{"formula": "the gas-phase reaction Si(NMe2)(OH)3 → Si(NMe2)(OH)2 + OH", "xc": "a collision-limit estimate on ωB97M(2)//PBE0-D3(BJ)", "remark": "not checked against measurements", "upper limit of log10 k∞ (k∞ in s⁻¹) at 200 °C": -44.2, "upper limit of log10 k∞ (k∞ in s⁻¹) at 300 °C": -33.3, "upper limit of log10 k∞ (k∞ in s⁻¹) at 400 °C": -25.7}
{"formula": "the gas-phase reaction WF3(OH)3 → WF2(OH)3 + F", "xc": "a collision-limit estimate on ωB97M-V//PBE0-D3(BJ)", "remark": "not checked against measurements", "upper limit of log10 k∞ (k∞ in s⁻¹) at 200 °C": -31.3, "upper limit of log10 k∞ (k∞ in s⁻¹) at 300 °C": -22.7, "upper limit of log10 k∞ (k∞ in s⁻¹) at 400 °C": -16.7}
{"formula": "gas-phase reaction GeH2Et2 → GeHEt2 + H", "xc": "a collision-limit estimate on ωB97M(2)//PBE0-D3(BJ)", "remark": "not checked against measurements", "upper limit of log10 k∞ (k∞ in s⁻¹) at 200 °C": -22.4, "upper limit of log10 k∞ (k∞ in s⁻¹) at 300 °C": -15.5, "upper limit of log10 k∞ (k∞ in s⁻¹) at 400 °C": -10.6}
{"formula": "gas-phase reaction ReI(CO)5 → ReI(CO)4 + CO", "xc": "a collision-limit estimate on ωB97M-V//PBE0-D3(BJ)", "remark": "not checked against measurements", "upper limit of log10 k∞ (k∞ in s⁻¹) at 200 °C": 3.6, "upper limit of log10 k∞ (k∞ in s⁻¹) at 300 °C": 6.2, "upper limit of log10 k∞ (k∞ in s⁻¹) at 400 °C": 8.0}
{"formula": "gas-phase reaction Ni(dmp)2 → Ni(dmp) + dmp", "case": "dmp: 3-dimethylaminopropyl", "xc": "a collision-limit estimate on CCSD(T)//PBE0-D3(BJ)", "remark": "not checked against measurements; the program warned about an electronic state", "upper limit of log10 k∞ (k∞ in s⁻¹) at 200 °C": -15.4, "upper limit of log10 k∞ (k∞ in s⁻¹) at 300 °C": -8.7, "upper limit of log10 k∞ (k∞ in s⁻¹) at 400 °C": -4.0}
{"formula": "gas-phase reaction Zr(GeH3)(NMe2)3 → Zr(NMe2)3 + GeH3", "xc": "a collision-limit estimate on r2SCAN-D4//PBE0-D3(BJ)", "remark": "not checked against measurements", "upper limit of log10 k∞ (k∞ in s⁻¹) at 200 °C": -11.3, "upper limit of log10 k∞ (k∞ in s⁻¹) at 300 °C": -6.1, "upper limit of log10 k∞ (k∞ in s⁻¹) at 400 °C": -2.5}
{"formula": "gas-phase reaction HfCl3(NEt2) → HfCl2(NEt2) + Cl", "xc": "a collision-limit estimate on PBE0-D3(BJ)", "remark": "not checked against measurements", "upper limit of log10 k∞ (k∞ in s⁻¹) at 200 °C": -38.9, "upper limit of log10 k∞ (k∞ in s⁻¹) at 300 °C": -29.1, "upper limit of log10 k∞ (k∞ in s⁻¹) at 400 °C": -22.3}
{"formula": "gas-phase reaction AlCl(OH)2 → Al(OH)2 + Cl", "xc": "a collision-limit estimate on CCSD(T)//PBE0-D3(BJ)", "remark": "not checked against measurements", "upper limit of log10 k∞ (k∞ in s⁻¹) at 200 °C": -37.9, "upper limit of log10 k∞ (k∞ in s⁻¹) at 300 °C": -28.4, "upper limit of log10 k∞ (k∞ in s⁻¹) at 400 °C": -21.8}
{"formula": "gas-phase reaction FeCpH(CO)2 → FeCp(CO)2 + H", "xc": "a collision-limit estimate on PBE0-D3(BJ)", "remark": "not checked against measurements", "upper limit of log10 k∞ (k∞ in s⁻¹) at 200 °C": -10.0, "upper limit of log10 k∞ (k∞ in s⁻¹) at 300 °C": -5.2, "upper limit of log10 k∞ (k∞ in s⁻¹) at 400 °C": -1.9}
{"formula": "gas-phase reaction In(NCO)3 → In(NCO)2 + NCO", "xc": "a collision-limit estimate on ωB97M(2)//PBE0-D3(BJ)", "remark": "not checked against measurements", "upper limit of log10 k∞ (k∞ in s⁻¹) at 200 °C": -20.1, "upper limit of log10 k∞ (k∞ in s⁻¹) at 300 °C": -13.3, "upper limit of log10 k∞ (k∞ in s⁻¹) at 400 °C": -8.5}
{"formula": "gas-phase reaction SiF3(NEt2) → SiF3 + NEt2", "xc": "a collision-limit estimate on ωB97M-V//PBE0-D3(BJ)", "remark": "not checked against measurements", "upper limit of log10 k∞ (k∞ in s⁻¹) at 200 °C": -29.5, "upper limit of log10 k∞ (k∞ in s⁻¹) at 300 °C": -21.0, "upper limit of log10 k∞ (k∞ in s⁻¹) at 400 °C": -15.0}
{"formula": "gas-phase reaction [RhCl(CO)2]2 → 2 RhCl(CO)2", "xc": "a collision-limit estimate on ωB97M-V//PBE0-D3(BJ)", "remark": "not checked against measurements", "upper limit of log10 k∞ (k∞ in s⁻¹) at 200 °C": -7.1, "upper limit of log10 k∞ (k∞ in s⁻¹) at 300 °C": -2.3, "upper limit of log10 k∞ (k∞ in s⁻¹) at 400 °C": 1.1}
{"formula": "the gas-phase reaction Hf(MeCp)Br3 → Hf(MeCp)Br2 + Br", "xc": "a collision-limit estimate on CCSD(T)//PBE0-D3(BJ)", "remark": "not checked against measurements", "upper limit of log10 k∞ (k∞ in s⁻¹) at 200 °C": -29.3, "upper limit of log10 k∞ (k∞ in s⁻¹) at 300 °C": -21.2, "upper limit of log10 k∞ (k∞ in s⁻¹) at 400 °C": -15.5}
{"formula": "gas-phase reaction [ZnMe(OAc)]2 → 2 ZnMe(OAc)", "xc": "a collision-limit estimate on ωB97M-V//PBE0-D3(BJ)", "remark": "not checked against measurements", "upper limit of log10 k∞ (k∞ in s⁻¹) at 200 °C": 9.1, "upper limit of log10 k∞ (k∞ in s⁻¹) at 300 °C": 10.8, "upper limit of log10 k∞ (k∞ in s⁻¹) at 400 °C": 12.0}
{"formula": "gas-phase reaction TiMe2 → TiMe + Me", "xc": "a collision-limit estimate on ωB97M(2)//PBE0-D3(BJ)", "remark": "not checked against measurements", "upper limit of log10 k∞ (k∞ in s⁻¹) at 200 °C": -12.4, "upper limit of log10 k∞ (k∞ in s⁻¹) at 300 °C": -7.3, "upper limit of log10 k∞ (k∞ in s⁻¹) at 400 °C": -3.8}
{"formula": "gas-phase reaction PH2(OH) → PH2 + OH", "xc": "a collision-limit estimate on CCSD(T)//PBE0-D3(BJ)", "remark": "not checked against measurements", "upper limit of log10 k∞ (k∞ in s⁻¹) at 200 °C": -22.9, "upper limit of log10 k∞ (k∞ in s⁻¹) at 300 °C": -15.8, "upper limit of log10 k∞ (k∞ in s⁻¹) at 400 °C": -10.8}
{"formula": "gas-phase reaction S(OtBu)2 → S(OtBu) + OtBu", "xc": "a collision-limit estimate on r2SCAN-D4//PBE0-D3(BJ)", "remark": "not checked against measurements", "upper limit of log10 k∞ (k∞ in s⁻¹) at 200 °C": -7.1, "upper limit of log10 k∞ (k∞ in s⁻¹) at 300 °C": -2.2, "upper limit of log10 k∞ (k∞ in s⁻¹) at 400 °C": 1.2}
{"formula": "gas-phase reaction W(CO)5(PMe3) → W(CO)5 + PMe3", "xc": "a collision-limit estimate on CCSD(T)//PBE0-D3(BJ)", "remark": "not checked against measurements", "upper limit of log10 k∞ (k∞ in s⁻¹) at 200 °C": -6.2, "upper limit of log10 k∞ (k∞ in s⁻¹) at 300 °C": -1.9, "upper limit of log10 k∞ (k∞ in s⁻¹) at 400 °C": 1.1}
{"formula": "gas-phase reaction [Ga(CF3)3]2 → 2 Ga(CF3)3", "xc": "a collision-limit estimate on ωB97M-V//PBE0-D3(BJ)", "remark": "not checked against measurements; the dimer is a loose pair", "upper limit of log10 k∞ (k∞ in s⁻¹) at 200 °C": 10.1, "upper limit of log10 k∞ (k∞ in s⁻¹) at 300 °C": 11.8, "upper limit of log10 k∞ (k∞ in s⁻¹) at 400 °C": 13.0}
{"formula": "gas-phase reaction MoF5(NMe2) → MoF5 + NMe2", "xc": "a collision-limit estimate on PBE0-D3(BJ)", "remark": "not checked against measurements", "upper limit of log10 k∞ (k∞ in s⁻¹) at 200 °C": -1.0, "upper limit of log10 k∞ (k∞ in s⁻¹) at 300 °C": 2.6, "upper limit of log10 k∞ (k∞ in s⁻¹) at 400 °C": 5.2}
{"formula": "gas-phase reaction [BH2(NH2)]2 → 2 BH2(NH2)", "xc": "a collision-limit estimate on ωB97M(2)//PBE0-D3(BJ)", "remark": "not checked against measurements; at the collision or kT/h limit", "upper limit of log10 k∞ (k∞ in s⁻¹) at 300 °C": 13.1, "upper limit of log10 k∞ (k∞ in s⁻¹) at 400 °C": 13.1}
{"formula": "gas-phase reaction TiMe(OMe)3 → TiMe(OMe)2 + OMe", "xc": "a collision-limit estimate on CCSD(T)//PBE0-D3(BJ)", "remark": "not checked against measurements", "upper limit of log10 k∞ (k∞ in s⁻¹) at 200 °C": -27.8, "upper limit of log10 k∞ (k∞ in s⁻¹) at 300 °C": -19.4, "upper limit of log10 k∞ (k∞ in s⁻¹) at 400 °C": -13.5}
{"formula": "gas-phase reaction Ti(vinyl)4 → Ti(vinyl)3 + vinyl", "xc": "a collision-limit estimate on CCSD(T)//PBE0-D3(BJ)", "remark": "not checked against measurements", "upper limit of log10 k∞ (k∞ in s⁻¹) at 200 °C": -10.4, "upper limit of log10 k∞ (k∞ in s⁻¹) at 300 °C": -5.4, "upper limit of log10 k∞ (k∞ in s⁻¹) at 400 °C": -1.8}
{"formula": "the gas-phase reaction YCl3(PH3) → YCl3 + PH3", "xc": "a collision-limit estimate on r2SCAN-D4//PBE0-D3(BJ)", "remark": "not checked against measurements", "upper limit of log10 k∞ (k∞ in s⁻¹) at 200 °C": 7.8, "upper limit of log10 k∞ (k∞ in s⁻¹) at 300 °C": 9.3, "upper limit of log10 k∞ (k∞ in s⁻¹) at 400 °C": 10.4}
{"formula": "gas-phase reaction [SiCl2]2 → 2 SiCl2", "xc": "a collision-limit estimate on ωB97M(2)//PBE0-D3(BJ)", "remark": "not checked against measurements", "upper limit of log10 k∞ (k∞ in s⁻¹) at 200 °C": 8.5, "upper limit of log10 k∞ (k∞ in s⁻¹) at 300 °C": 10.1, "upper limit of log10 k∞ (k∞ in s⁻¹) at 400 °C": 11.3}
{"formula": "gas-phase reaction TiPhCl3 → TiCl3 + Ph", "xc": "a collision-limit estimate on ωB97M(2)//PBE0-D3(BJ)", "remark": "not checked against measurements", "upper limit of log10 k∞ (k∞ in s⁻¹) at 200 °C": -10.7, "upper limit of log10 k∞ (k∞ in s⁻¹) at 300 °C": -5.5, "upper limit of log10 k∞ (k∞ in s⁻¹) at 400 °C": -1.9}
{"formula": "gas-phase reaction SiH3(NH2) → SiH2(NH2) + H", "xc": "a collision-limit estimate on PBE0-D3(BJ)", "remark": "not checked against measurements", "upper limit of log10 k∞ (k∞ in s⁻¹) at 200 °C": -22.9, "upper limit of log10 k∞ (k∞ in s⁻¹) at 300 °C": -16.0, "upper limit of log10 k∞ (k∞ in s⁻¹) at 400 °C": -11.1}
{"formula": "gas-phase reaction SiH2Br2 → SiHBr2 + H", "xc": "a collision-limit estimate on CCSD(T)//PBE0-D3(BJ)", "remark": "not checked against measurements", "upper limit of log10 k∞ (k∞ in s⁻¹) at 200 °C": -24.5, "upper limit of log10 k∞ (k∞ in s⁻¹) at 300 °C": -17.2, "upper limit of log10 k∞ (k∞ in s⁻¹) at 400 °C": -12.1}
{"formula": "gas-phase reaction Ni(dmae)2 → Ni(dmae) + dmae", "case": "dmae: 2-dimethylaminoethoxo", "xc": "a collision-limit estimate on ωB97M(2)//PBE0-D3(BJ)", "remark": "not checked against measurements; a ground state's spin is unsure", "upper limit of log10 k∞ (k∞ in s⁻¹) at 200 °C": -29.2, "upper limit of log10 k∞ (k∞ in s⁻¹) at 300 °C": -20.2, "upper limit of log10 k∞ (k∞ in s⁻¹) at 400 °C": -13.9}
{"formula": "gas-phase reaction SnHBr3 → SnHBr2 + Br", "xc": "a collision-limit estimate on CCSD(T)//PBE0-D3(BJ)", "remark": "not checked against measurements", "upper limit of log10 k∞ (k∞ in s⁻¹) at 200 °C": -16.6, "upper limit of log10 k∞ (k∞ in s⁻¹) at 300 °C": -10.7, "upper limit of log10 k∞ (k∞ in s⁻¹) at 400 °C": -6.5}
{"formula": "gas-phase reaction [Pb(NMe2)2]2 → 2 Pb(NMe2)2", "xc": "a collision-limit estimate on PBE0-D3(BJ)", "remark": "not checked against measurements", "upper limit of log10 k∞ (k∞ in s⁻¹) at 200 °C": 5.0, "upper limit of log10 k∞ (k∞ in s⁻¹) at 300 °C": 7.6, "upper limit of log10 k∞ (k∞ in s⁻¹) at 400 °C": 9.4}
{"formula": "the gas-phase reaction Cr(C2Me2)(CO)5 → Cr(C2Me2)(CO)4 + CO", "case": "C2Me2: 2-butyne", "xc": "a collision-limit estimate on PBE0-D3(BJ)", "remark": "not checked against measurements", "upper limit of log10 k∞ (k∞ in s⁻¹) at 200 °C": 9.9, "upper limit of log10 k∞ (k∞ in s⁻¹) at 300 °C": 11.2, "upper limit of log10 k∞ (k∞ in s⁻¹) at 400 °C": 12.1}